Calculated properties

compound & symmetry & system & functional & remark & result \\
\hline
Rb$_{3}$Pd$_{2}$O$_{6}$ & R-3, no. 148 & - & DFT-HSE06 & - & largest absolute integrated magnetization in any O atomic sphere 0.47 μB; largest absolute integrated magnetization in any Pd atomic sphere 0.17 μB \\
La$_{3}$CuSiS$_{7}$ & P6$_{3}$, no. 173 & - & r2SCAN + spin-orbit coupling & - & electrical conductivity per relaxation time σ/τ of the undoped material at 900 K 3.6e-05 ×10¹⁸ per Ω m s \\
Ac$_{2}$MgFeO$_{6}$ & C2/m, no. 12 & - & r2SCAN+U shifted to the HSE06 gap & - & linear absorption coefficient (direct transitions, 589 nm) 9.9 per μm \\
Mn$_{5}$As & Cmmm, no. 65 & - & r2SCAN + spin-orbit coupling & - & magnetocrystalline anisotropy constant 0.066 MJ/m³; magneto-crystalline anisotropy energy E$_{MCA}$ 0.0071 meV per magnetic atom \\
Sr$_{2}$TaN$_{3}$ & C2/c, no. 15 & nitrogen interstitial (N$_{i}$) & r2SCAN with HSE06 band edges & - & N$_{unpaired}$ (q = +2) 1 \\
silicon monotelluride & Cm, no. 8 & - & r2SCAN + spin-orbit coupling & The undoped crystal's own electrons and holes change the coefficient by 10 μV/K or more up to 10¹⁸ per cm³ at 600 K and up to 10¹⁹ at 900 K, and the second set's often at heavier doping and lower temperature too. Those values, of which some even have their sign reversed, hang on the gap, and on giving electrons and holes the same relaxation time. r2SCAN usually makes a gap too narrow. HSE06 gives these bands a gap of 0.92 eV & Seebeck coefficient along the maximum-conductivity direction at zero doping and T = 300 K -15 μV K⁻¹ \\
Cr(100) grown on V$_{8}$N(100) & - & - & r2SCAN+rVV10 & the work of separation and contact potential missed their lab checks & work function of Cr minus that of V$_{8}$N -0.78 eV \\
SbTe & P-3m1 & holes & r2SCAN + spin-orbit coupling & The undoped crystal's own electrons and holes change the coefficient by 10 μV/K or more up to 10¹⁹ per cm³ at 300 K, up to 10²⁰ at 600 K and up to 10²⁰ at 900 K, and the second set's often at heavier doping and lower temperature too. Those values hang on the overlap, and on giving electrons and holes the same relaxation time. r2SCAN can close a real gap. HSE06 gives these bands no gap & (PF/τ)_max (300 K) 5.5 ×10¹⁰ W/(m K² s); (PF/τ)_max (600 K) 9.1 ×10¹⁰ W/(m K² s) \\
ScRuIr$_{2}$B & P4/mmm, no. 123 & - & DFT-r2SCAN & - & EFG asymmetry parameter η at the Ir site 0.76; absolute value of eQV_zz/h at the iridium nucleus 311 MHz; highest ν$_{NQR}$(Ir) 170 MHz; main component V$_{zz}$ of the EFG tensor at B 0.09 ×10²¹ V/m²; absolute value of eQV_zz/h at the boron nucleus 0.087 MHz \\
K2RaPb4 & C2/c & - & DFT-r2SCAN & - & EFG asymmetry parameter η at the Ra site 0.11 \\
LaInTe$_{2}$ & Amm2, no. 38 & - & r2SCAN+rVV10 shifted to the HSE06 gap & - & direct absorption onset at α = 10 μm⁻¹ 1.23 eV \\
Y$_{3}$PdAu$_{2}$ & P4/mmm, no. 123 & - & DFT-r2SCAN & - & absolute value of eQV_zz/h at the gold nucleus 10.3 MHz; highest ν$_{NQR}$(Au) 5.17 MHz \\
Ca3TeSe2 & P-3m1 & - & HSE06 + spin-orbit coupling & - & intrinsic S at 900 K -428 μV K⁻¹ \\
Y$_{3}$Al$_{3}$Cr$_{2}$O$_{12}$ & Ia-3d, no. 230 & at 300 K & r2SCAN+U & - & median free path of the heat carriers 150 nm; median speed of heat-carrying phonons 4.3 km/s; median lifetime of heat-carrying phonons 27 ps \\
Ca$_{2}$PI(0001) grown on InN(0001)A & - & - & r2SCAN+rVV10 & - & dipole-induced potential shift at the interface 0.32 eV \\
Bi$_{2}$Te$_{2}$Se/MoS$_{2}$ bilayer & - & - & HSE06 with a spin-orbit shift & - & calculated band gap E$_{g}$ of MoS$_{2}$ 2.074 eV; calculated band gap E$_{g}$ of Bi$_{2}$Te$_{2}$Se 0.506 eV \\
Y$_{2}$MoO$_{3}$(SeO$_{3}$)$_{3}$ & P-1, no. 2 & vanadium replacing molybdenum, in the growth that favours it most & r2SCAN with HSE06 band edges & - & formation energy at the VBM for charge state +2 0.64 eV; formation energy at the VBM for charge state 0 1.36 eV; formation energy at the VBM for charge state -1 2.63 eV \\
CsCo$_{2}$Se$_{2}$ & I4/mmm, no. 139 & - & DFT-HSE06 & - & calculated band gap 1.37 eV \\
Cmc21 Bi2GeO5(100) on P31c Si3N4(10-10) & - & - & r2SCAN+rVV10 with HSE06 band edges & this method missed its lab check & conduction band offset (Bi$_{2}$GeO$_{5}$ relative to Si$_{3}$N$_{4}$) -3.55 eV \\
Bi2Sn4Se7 & C2/m & - & r2SCAN + spin-orbit coupling & The undoped crystal's own electrons and holes change the coefficient by 10 μV/K or more up to 10²⁰ per cm³ at 300 K, up to 10²⁰ at 600 K and up to 10²¹ at 900 K, and the second set's often at heavier doping and lower temperature too. Those values, of which some even have their sign reversed, hang on the overlap, and on giving electrons and holes the same relaxation time. r2SCAN can close a real gap. HSE06 gives these bands no gap & zero-doping Seebeck coefficient at 300 K in the third most conductive principal direction 35 μV K⁻¹ \\
BiSb$_{3}$Te$_{6}$ & R-3m, no. 166 & electron transport & HSE06 + spin-orbit coupling & - & thermopower at 900 K for a doping level of 1e+18 cm⁻³ 38 μV K⁻¹; thermopower at 900 K for a doping level of 1e+19 cm⁻³ -4 μV K⁻¹ \\
tricalcium tungstate & R-3, no. 148 & calcium interstitial (Ca$_{i}$) & r2SCAN with HSE06 band edges & further charges may be stable & (0/+) defect level above the top of the valence band 4.25 eV; (0/+) defect level below the bottom of the conduction band 0.62 eV \\
Ag$_{2}$MnSiSe$_{4}$ & I-42m, no. 121 & - & r2SCAN + spin-orbit coupling & - & orbital magnetic moment of manganese with spins along [0 0.08 1] 0.016 μB; m$_{orb}$(Mn) for M ∥ a 0.009 μB \\
Fm-3m CaTe(100) on Fm-3m PbSe(100) & - & - & r2SCAN+rVV10 with HSE06 band edges & this method missed its lab check & valence band offset (CaTe relative to PbSe) -0.21 eV; conduction band offset (CaTe relative to PbSe) 1.66 eV \\